compound  symmetry  case  functional  plasma energy of the free electrons [eV]
YMg3Au4  Im-3m  wavelength: 633, thickness: 10  PBE, from the optical spectrum  6.48